Computed values

An O atom (bonded to 1 In and 2 Ga; 3.14 Å from the defect) at an O vacancy holding one H (charge -1; as H on metal; the missing O was bonded to 2 In and 2 Zn; nearest metals In at 2.0 Å, Zn at 2.0 Å, In at 2.5 Å, Zn at 2.8 Å and Ga at 3.6 Å) in InGaZnO4 with an amorphous structure was studied in r2SCAN (remark: not checked against measurements; a learned potential made the glass; it may ionize in a larger cell; metals trap two of the electrons, and in HSE06 such forms are almost never as stable as charge +1; without the cell's charged background, about 0.2 eV higher per unit of positive charge; with the core hole its sign may differ), where its initial-state O 1s binding-energy shift (relative to its element's mean in the defect-free film) equals -0.04 eV and its initial-state O 1s binding-energy shift (relative to the same atom without the defect) equals -0.22 eV.